First-principles data

Al<sub>8</sub>N<sub>5</sub>P<sub>3</sub> (P3m1, trigonal); BEEF-vdW; volume: 13.9 Å³ per atom
Ta<sub>2</sub>Nb<sub>3</sub>CN<sub>4</sub> (P3m1, trigonal), cell parameters taken from Ta<sub>2</sub>W<sub>3</sub>CN<sub>4</sub>; DFT (PBEsol); phonon-limited in-plane resistivity ρ<sub>ab</sub> at 300 K: 13.79 micro-ohm cm; c-axis resistivity due to electron-phonon scattering at 300 K: 77.01 micro-ohm cm; λ<sub>e</sub>-ph: 0.190; electronic mean free path ℓ at 300 K: 11.10 nm
ZrNb2N3 (P-6m2); DFT (r2SCAN); length of lattice vector a: 3.028 Å; cell parameter along the c axis: 16.73 Å; D<sub>calc</sub>: 7.978 g/cc; mean nearest-neighbor separation: 2.219 Å
AlB2N3 (I-4m2); G0W0+BSE; binding energy E<sub>b</sub> of the lowest-energy direct exciton: 0.301 eV; refractive index at 589 nm including excitonic effects: 2.129
SrNbSbO<sub>6</sub> (Cm, monoclinic); DFT (PBEsol); Debye temperature from elastic constants: 398.7 K
Cu<sub>3</sub>As (Pm-3m, cubic); RPA@r2SCAN; E<sub>f</sub>: 0.39 eV per atom; vs experiment: Cu3As (phase not stated): formation enthalpy -2.8 kcal/mol (298 K)
tetragonal HfThBr₈ (I-4m2, #119); hybrid DFT (HSE06) (remark: without LO-TO splitting); maximum zone-center phonon frequency (no LO-TO splitting): 216 cm^-1
NaScBi<sub>2</sub>O<sub>6</sub> (R3, rhombohedral), under biaxial strain of +3% in the (0001) plane; r2SCAN+D3(BJ) (remark: without LO-TO splitting); maximum zone-center phonon frequency (no LO-TO splitting): 542 cm^-1
BaZnGa<sub>2</sub>Ge (I-4m2, tetragonal); optB88-vdW (remark: doubtful: it includes the strain energy of another functional's geometry); E<sub>f</sub>: -0.40 eV per atom
ordered ZnS<sub>0.5</sub>Te<sub>0.5</sub> (P3m1, trigonal), biaxially strained by +2.4% in the (11-20) plane, cell otherwise fixed; Stillinger-Weber (force field); ΔE vs. the undeformed cell: 16.52 meV per atom; ⟨σ<sub>∥</sub>⟩ (tension positive): 4.199 GPa
Sr<sub>3</sub>CdS<sub>4</sub> (Pm-3m, cubic); hybrid DFT (HSE06); calculated lowest direct band-gap energy E<sub>dir</sub>: 0.842 eV
NaHClF (Pmn2<sub>1</sub>, orthorhombic); DFT (PBEsol); E<sub>f</sub>: -1.75 eV per atom